Calculated properties

Within BEEF-vdW, neutral antisite zirconium on the gold sublattice (ZrAu) (next to 5 Au, 1 Sc and 4 Zr) in ScZr<sub>2</sub>Au<sub>6</sub> in #12 (27-atom cell, from the pure elements) (remark: doubtful: it includes the strain energy of another functional's geometry) is found to have a ΔE<sub>f</sub> of 1.51 eV.
YScNb<sub>2</sub>O<sub>8</sub> in #3 was studied in r2SCAN, where its formation enthalpy equals -3.44 eV/atom.
Neutral antisite rubidium on the francium sublattice (RbFr) in Fr<sub>2</sub>RbNbTe<sub>4</sub> in #121 (32-atom cell, from the pure elements) was studied in PET-MAD-S 1.6 (machine-learned potential), where its ΔE<sub>f</sub> equals -0.10 eV.
CsGaBiH in #156 was studied in PBEsol, where its second-order elastic constant C<sub>44</sub> equals 12.95 GPa, its Poisson's ratio (Voigt–Reuss–Hill average) equals 0.267, its polycrystalline longitudinal sound velocity equals 2.610 km/s, its speed of sound (shear waves, polycrystal) equals 1.472 km/s and its elastic Debye temperature θ<sub>D</sub> equals 158.7 K.
Within HSE06, the MnCoAlB<sub>2</sub>(010) surface in #38 (7.2 Å film) is found to have a computed electronic band gap of 0.00 eV.
Within HISS, Ni<sub>3</sub>P in #63 is found to have a DOS within ~0.2 eV of E<sub>F</sub> of 0.267 states/eV per atom.
Within r²SCAN+SOC, Pd<sub>3</sub>Au<sub>2</sub>Al in #65 is found to have a computed electronic band gap of 0.00 eV.
Within r2SCAN, the VW<sub>8</sub>(100) surface in #139 (14.1 Å film) is found to have a surface energy γ of 4.32 J/m².
Within AM05, the PdNiCu<sub>2</sub>(11-20) surface in #166 (6.5 Å film) is found to have a magnetic moment of 0.07 Bohr magnetons per atom.
A cadmium-on-rhodium substitution (CdRh) in B2 RhIn (1 in 16) was studied in r²SCAN+rVV10, where its DOS within ~0.4 eV of E<sub>F</sub> equals 0.498 states/eV per atom.
the Mg<sub>4</sub>YPt<sub>2</sub>(001) surface in #136 (11.1 Å film) was studied in r2SCAN, where its work function Φ equals 3.84 eV.
Within HSEsol, a neutral vacant oxygen site (VO) in Ba<sub>2</sub>CrNbO<sub>6</sub> in #225 (40-atom cell) (remark: not the ground state; doubtful) is found to have a computed maximum gap around the Fermi energy of 0.759 eV.